First-principles data

A defect pair of a carbon-for-nitrogen substitution and a vacant nitrogen site in cubic boron nitride (space group F-43m) (charge 0, atom: N with 4 B at 1.55 to 1.58 Å, 2.6 Å from the defect) was studied in PBEsol ΔSCF on r2SCAN geometries (remark: such values missed their lab check), where its N 1s core-level binding energy shift from the defect-free crystal equals -0.31 eV. Sc-doped wurtzite AlN with Sc on 33.3% of cation sites (-3% biaxially strained (0001) film, disorder represented by a single Al32Sc16N48 SQS, concerted polarization flip through the flat-layered hexagonal structure) was studied in GGA-PBEsol, where its ferroelectric polarization Ps along c, half of the total reversal 2P_s equals 128.2 μC/cm². Within r²SCAN, an O atom (bonded to 4 In; 3.13 Å from the defect) (the higher in shift of 2 such) at an O vacancy holding two H (charge 0; as two H on metals; the missing O was bonded to 4 In; nearest metals In at 1.8 Å, In at 2.4 Å, In at 2.5 Å, In at 3.1 Å and In at 3.7 Å) in In2O3 in the amorphous state (remark: not checked against measurements; a learned potential made the glass; with the core hole its sign may differ) is found to have an initial-state contribution to the O 1s binding energy shift from the average over O atoms in the defect-free film of -0.03 eV and a ΔEB(O 1s, initial state) with respect to the same site in the defect-free cell of -0.24 eV. Within HISS, V_O–2F complex near the interface of a-SiO2 on a-InGaZnO4 (1.6 Å into the a-SiO2 from interface 1) (remark: one site in one model; not checked against measurements) is found to have a passivation reaction energy referenced to F2 molecules, with the Fermi level at mid-gap of amorphous InGaZnO4 (negative = exothermic) of -5.02 eV and a ΔE for passivation by 2 HF with H2 released, negative if exothermic, EF at mid-gap of a-InGaZnO4 of 1.06 eV.